First-principles data

In-doped SiGe (F-43m, 8.7×10²⁰ cm⁻³, 3.7% of Si sites substituted), neutral dopants arranged periodically in an ordered alloy, fixed undoped r2SCAN cell, without spin-orbit interaction by TASK on r2SCAN geometries (remark: not checked against measurements) -> host-core-aligned shift of the valence band maximum (VBM) with doping 0.258 eV, Bloch character retained by the valence band edge 81 %, atom-projected weight of In at the valence band edge EV 7.9 %, ΔEC on doping (host-core aligned) 0.057 eV, unfolded spectral weight of the conduction band minimum 97 %, In character of the CBM 1.1 %
gas-phase ion-pair formation e⁻ + As(iPr)Cl2 → AsCl2⁻ + iPr⁺ + e⁻ by ωB97M-V//ωB97X-D3(BJ) (remark: not checked against measurements; a ground state's spin is unsure) -> reaction threshold energy from thermochemistry at 0 K 7.98 eV
amorphous SiO2 surface with a free OH density of 1.4 nm⁻², one impact of a neutral 25 eV Ar atom, incident along the normal, on a line that passes 1.52 Å from O 3.6 Å below the top and 1.12 Å from O 6.3 Å below the top, slab at 0 K, depths below the host's highest atom, negative above it by r2SCAN molecular dynamics (remark: the total energy wasn't well conserved; one trajectory, not a mean; a learned potential made the glass) -> kinetic energy of the target slab 517.5 fs into the simulation 3.13 eV, kinetic energy of the target slab 558 fs into the simulation 2.92 eV
BaAg2As2 in No. 139, r2SCAN-relaxed structure by DFT (PBEsol) -> a-axis ρ₀λ figure of merit in the constant-mean-free-path approximation 40.2 ×10⁻¹⁶ Ω m², ρλ along the c axis at constant λ 17.3 ×10⁻¹⁶ Ω m², resistivity times electron mean free path (same λ for all states, from the directional mean of the conductivity) 27.9 ×10⁻¹⁶ Ω m²
SiC in No. 186, interstitial silicon at the basal 90° Shockley partial with an carbon core, 4H polytype, Burgers vector 1/3⟨1-100⟩, line along ⟨11-20⟩, glide plane (0001), core structure: glide set, with the double-period reconstruction, one defect per 12.3 Å of line by HSE06 on r2SCAN geometries (remark: not checked against measurements) -> charge transition level ε(+3/+2) in the bulk, relative to the VBM 0.87 eV, charge transition level ε(+2/0) in the bulk, relative to the VBM 2.17 eV
reactant complex of the gas-phase ligand exchange Ti(N(CH3)2)4 + Al(CH3)3 → Ti(N(CH3)2)3(CH3) + Al(N(CH3)2)(CH3)2, multiplicity = 1 by ωB97X-D3(BJ) -> aluminum–nitrogen distance for the bond that the reaction forms 2.02 Å, MBO(Al–N) for the bond formed during the reaction 0.43
bare Ge(111)-(2×2) surface with adatoms, neutral As atom on Ge's site, lateral cell area of 1.66 nm² by r2SCAN+rVV10 (remark: its electronic state is in doubt) -> mean length of the As atom's bonds to the host (in the top atomic layer (a site that bears an adatom)) 2.58 Å
P21/c monoclinic phase of HfO2 with Ti dopants occupying 9.38% of cation sites, stress-free, Hf29Ti3O64 SQS supercell, one configuration by r2SCAN+rVV10 (remark: not checked against measurements) -> Hill-averaged bulk modulus 187 GPa, shear modulus (Voigt–Reuss–Hill average) 100 GPa